First-principles data

Crystal  Case  Theory  Remark  Result
amorphous indium-gallium oxide (1:5 In:Ga)  Ga atom (with a share of the trapped electrons; neighbours O at 1.87, 1.91 and 1.91 Å; nearest metal In at 2.63 Å; 4.28 Å from the defect) at interstitial H (charge -1; as a hydroxyl; nearest metals Ga at 2.4 Å, In at 2.6 Å, Ga at 2.6 Å, Ga at 2.9 Å and In at 3.2 Å)  LAK on r2SCAN geometries  such values missed their lab check; a learned potential made the glass; metals trap two of the electrons, and in HSE06 such forms are almost never as stable as charge +1; includes a lasting rearrangement of the glass  ⁷¹Ga quadrupole coupling C_Q (eQV_zz/h) -24.4 MHz; EFG asymmetry parameter η 0.57
amorphous Ga-Zn oxide (Ga:Zn = 1:1)  Ga atom (bonded to 4 O; 3.57 Å from the defect) at an O vacancy holding one H (charge -1; as H on metal; the missing O was bonded to 2 Ga and 1 Zn; nearest metals Ga at 1.4 Å, Ga at 2.0 Å, Zn at 2.0 Å, Ga at 3.3 Å and Ga at 3.5 Å)  LAK on r2SCAN geometries  such values missed their lab check; a learned potential made the glass; metals trap two of the electrons; includes a lasting rearrangement of the glass  ⁷¹Ga quadrupole coupling C_Q (eQV_zz/h) -9.3 MHz
amorphous gallium-zinc oxide (2:1 Ga:Zn)  Ga atom (bonded to 4 O; 3.19 Å from the defect) at interstitial H (charge -1; as H on metal; nearest metals Ga at 1.5 Å, Ga at 2.5 Å, Ga at 2.8 Å, Ga at 3.0 Å and Ga at 3.1 Å)  LAK on r2SCAN geometries  such values missed their lab check; a learned potential made the glass; usually not the lowest form at this charge; the sign means little, as η is near 1  ⁷¹Ga quadrupole coupling C_Q (eQV_zz/h) 11.8 MHz
amorphous In-Ga-Zn oxide (In:Ga:Zn = 1:4:1)  Ga atom (bonded to 5 O at 1.84 to 2.07 Å), defect-free, quenched sample 3  HSE06 on r2SCAN geometries  such values missed their lab check; a learned potential made the glass; the sign means little, as η is near 1  ⁷¹Ga quadrupole coupling C_Q (eQV_zz/h) -10.0 MHz
amorphous gallium-zinc oxide (5:1 Ga:Zn)  Ga atom (bonded to 4 O; 2.72 Å from the defect) at interstitial H (charge -1; as a hydroxyl; nearest metals Ga at 2.5 Å, Zn at 2.5 Å, Ga at 2.6 Å, Ga at 2.7 Å and Ga at 2.9 Å)  LAK on r2SCAN geometries  such values missed their lab check; a learned potential made the glass; metals trap two of the electrons  ⁷¹Ga quadrupole coupling C_Q (eQV_zz/h) -16.9 MHz
amorphous In-Ga-Zn-O (In:Ga:Zn = 3:2:1)  Ga atom (bonded to 5 O; to 4 O without the defect; 2.49 Å from the defect) at interstitial H (charge -1; as a hydroxyl; nearest metals Ga at 2.3 Å, In at 2.5 Å, Ga at 2.5 Å, In at 2.6 Å and In at 2.9 Å)  r2SCAN  such values missed their lab check; a learned potential made the glass; metals trap two of the electrons, and in HSE06 such forms are almost never as stable as charge +1; includes a lasting rearrangement of the glass  ⁷¹Ga quadrupole coupling C_Q (eQV_zz/h) 26.8 MHz; EFG asymmetry parameter η 0.63